Simulation summary

We ran PET-OMat-S (machine-learned potential) on Al4Ru5Ta (space group No. 123) and found that its min. optical phonon freq. at Γ (imag. as negative) is 65.52 cm^-1.

We ran DFT-PBEsol on B2AsSb (space group P-4m2) and found that its min. optical phonon freq. at Γ (imag. as negative) is 152.2 cm^-1, its mean κ_lat (T = 300 K) is 286.7 W/mK, its κ_lat ⊥ c at 300 K is 326.8 W/mK, its lattice thermal conductivity in the c direction at 300 K is 206.6 W/mK and its direction-averaged lattice contribution to the thermal conductivity at 300 K with every element isotopically pure is 373.7 W/mK.